Simulation summary

## W5ReSi12 (P2/m)
r2SCAN meta-GGA results
bulk modulus B_0: 235 GPa

## YHf3N2 (P63/mmc)
DFT-LDA results
bulk modulus B_0: 166 GPa

## K3W3O10 (Cmcm)
r2SCAN meta-GGA results
bulk modulus B_0: 108 GPa

## Na5In2Ga3O10 (P-1, no. 2)
r2SCAN+rVV10 results
bulk modulus B_0: 126 GPa

## K3LaIrO6 (R-3c, no. 167)
DFT (PBEsol) results
bulk modulus B_0: 46 GPa

## silver trifluoride (AgF3) (P2_1/c, no. 14)
r2SCAN meta-GGA results
bulk modulus B_0: 21 GPa

## Hf5Ge3Si2O20 (I-4, no. 82)
r2SCAN meta-GGA results
bulk modulus B_0: 245 GPa

## Ti8CN2 (C2/m)
r2SCAN meta-GGA results
bulk modulus B_0: 167 GPa

## Ti2TaSn2C2 (P-3m1, no. 164)
r2SCAN meta-GGA results
bulk modulus B_0: 134 GPa

## Li2Mg5In2O9 (Cm)
r2SCAN+rVV10 results
bulk modulus B_0: 152 GPa

## Ba4GeSiAs8 (I-4, no. 82)
r2SCAN+rVV10 results
bulk modulus B_0: 46 GPa

## Lu2RuAl (Fm-3m, no. 225)
r2SCAN meta-GGA results
bulk modulus B_0: 106 GPa

## ScHf2TaC4 (P4/mmm)
r2SCAN meta-GGA results
bulk modulus B_0: 243 GPa

## Sc12AlSe16 (P2/m, no. 10)
r2SCAN meta-GGA results
bulk modulus B_0: 59 GPa

## BaHgS2 (Pa-3, no. 205)
r2SCAN+rVV10 results
bulk modulus B_0: 27 GPa

## LiSn4Se8 (F-43m)
r2SCAN meta-GGA results
bulk modulus B_0: 40 GPa

## BaLa4Au4 (Immm, no. 71)
r2SCAN meta-GGA results
bulk modulus B_0: 44 GPa

## Nb4MnAlSi2 (I4/mcm, no. 140)
r2SCAN meta-GGA results
bulk modulus B_0: 175 GPa

## Y7In3O2 (Cmmm, no. 65)
r2SCAN meta-GGA results
bulk modulus B_0: 76 GPa

## Ti4O5 (I4/m, no. 87)
r2SCAN+U results
bulk modulus B_0: 180 GPa

## BaSrTeO5 (Pnma)
r2SCAN meta-GGA results
bulk modulus B_0: 95 GPa

## Mg2Cr8Pd9Pt4Ag (P4/mmm, no. 123)
r2SCAN meta-GGA results
bulk modulus B_0: 153 GPa

## Zr2SnN (P63/mmc)
r2SCAN meta-GGA results
bulk modulus B_0: 148 GPa

## Sc2Hf3Ir3Cu2Sn2Sb3 (Imm2)
r2SCAN meta-GGA results
bulk modulus B_0: 132 GPa